Calculated properties

With OFR2, we obtain for a Be atom occupying a Ni lattice site in β1-Ni3Si (substituted fraction x = 1/24) (remark: doubtful: it includes the strain energy of another functional's geometry) a substitutional energy of -0.2 eV.
Calculations on a neutral Se antisite on the Mo site (next to 6 S) in NbMo3S7Se in Pm, No. 6 (24-site supercell) with rev-vdW-DF2 yield a N(E) within ~0.4 eV of EF of 0.232 states/eV per atom.
With DFT-r2SCAN, we obtain for a Co atom occupying a Zn lattice site in stannite Cu2ZnGeS4 in I-42m, No. 121 (substituted fraction x = 1/4) a lattice parameter a of 5.273 Å, a length of lattice vector c of 10.60 Å, a mean distance between the dopant and its 4 nearest neighbours of 2.299 Å and a relative change in volume per atom of -0.563 %.
Calculations on a (110)-oriented Fe3Co2Ni surface in P4mm, No. 99 (thickness t = 5.2 Å) with DFT-r2SCAN yield a magnetic moment per atom of 2.2 μ_B/atom.
Calculations on a neutral La antisite on the Pd site in LaPd2O4 in I4_1/a, No. 88 (28-site supercell) with vdW-DF-C09 yield a N(E) within ~0.4 eV of EF of 0.541 states/eV per atom.
With vdW-DF-cx, we obtain for a Hf atom occupying a vanadium lattice site in a sheet of V2CdBr6 (substituted fraction x = 1/10) (remark: doubtful) a VBM depth below vacuum of 3.9 eV.
Calculations on a (101)-oriented Y3Ru2Zn surface in P4/mmm, No. 123 (thickness t = 12.9 Å) with DFT-HSE06 yield a N(E) within ~0.2 eV of EF of 0.475 states/eV per atom.
Calculations on Ti6GaC in R-3, No. 148 with PET-OMat-S (machine-learned potential) yield a lowest Γ-point phonon frequency excluding acoustic modes (imaginary reported as negative) of 84.43 cm^-1.
With DFT-r2SCAN, we obtain for an Al atom occupying a Zn lattice site (site 2 of 3) in CaSc2Zn9 in C2/m, No. 12 (substituted fraction x = 1/27) a N(E) within ~0.4 eV of EF of 0.514 states/eV per atom.
Calculations on Hf5MoN6 in P-62m, No. 189 with PET-OMat-S (machine-learned potential) yield a formation enthalpy of -1.5 eV atom⁻¹.
With DFT-PBEsol, we obtain for a (110)-oriented Ir2Rh surface in I4/mmm, No. 139 (thickness t = 9.5 Å) a N(E) within ~0.2 eV of EF of 1.220 states/eV per atom.
With DFT-r2SCAN, we obtain for a (110)-oriented RbTlS surface in C2/m, No. 12 (thickness t = 4.2 Å) an electron affinity (EA) of 2.0 eV.
Calculations on an Al atom occupying a Ti lattice site in TiS in P-6m2, No. 187 (substituted fraction x = 1/18) with DFT-PBEsol yield a substitutional energy of 2.8 eV.
Calculations on Sn2Ni4SeS5 in Cm, No. 8 with DFT-r2SCAN yield a longitudinal acoustic velocity (polycrystalline average) of 4.201 km s⁻¹, a transverse sound velocity vt of the polycrystalline aggregate of 2.221 km s⁻¹ and a Debye temperature derived from elastic moduli of 285.1 K.
Calculations on an As atom occupying a Ge lattice site in Mn3Cu4Ge2 in P-62m, No. 189 (substituted fraction x = 1/6) with DFT-PBEsol (remark: doubtful) yield a net spin magnetic moment per cell of 27.91 μB.
With DFT-PBEsol, we obtain for a Sc atom occupying an Y lattice site in YCu2Zn3 in P6/mmm, No. 191 (substituted fraction x = 1/6) a substitutional energy of 0.4 eV.
With r2SCAN+D3(BJ), we obtain for a Se atom occupying a Cl lattice site in Hg3As2Cl2 in P-1, No. 2 (substituted fraction x = 1/10) (remark: doubtful) a substitutional energy of 1.4 eV.
Calculations on a (010)-oriented PbSbO2I surface in P2_1/m, No. 11 (thickness t = 10.6 Å) with MS0 yield an electron affinity (EA) of 3.0 eV.
With DFT-r2SCAN, we obtain for LaY5As3P3 in Cm, No. 8 a V/N of 25 A^3/atom.
With DFT-r2SCAN, we obtain for the neutral Ta vacancy in TaNbWMo in F-43m, No. 216 (32-site supercell) an average outward movement of the atoms coordinating the defect site of -0.060 Å and a maximum change in position of a host atom of 0.063 Å.
Calculations on Cu substituting for Mg in MgSc2SnO6 in R3 (1 in 4) with DFT (LDA) yield a net spin magnetic moment per cell of 0.999 μB and a highest spin magnetic moment among all atomic sites of 0.600 μB.
Calculations on Ta2Mo2WCrN6 in Cm, No. 8 with PET-OMat-S (machine-learned potential) yield a GH of 205.7 GPa, a Young's modulus (Voigt–Reuss–Hill average) of 512.2 GPa, a maximum zone-centre vibrational frequency of the computational cell of 616.6 cm^-1, an alloy formation enthalpy from the C2/m parent compounds Ta2Mo3CrN6 and Ta2W3CrN6 of 2.625 meV per atom, a Poisson's ratio (Voigt–Reuss–Hill average) of 0.245 and a longitudinal acoustic velocity (polycrystalline average) of 7.125 km s⁻¹.
Calculations on a neutral Ir vacancy (site 3 of 3) in Ta3Ir5 in Cmmm (32-atom cell, Ir-rich) with DFT-HSE06 (remark: doubtful: it includes the strain energy of another functional's geometry) yield a formation enthalpy of 3.0 eV.
Calculations on Nb2MoRu4Ag in P4/mmm with r2SCAN+SOC yield a N(E) within ~0.4 eV of EF of 0.782 states/eV per atom.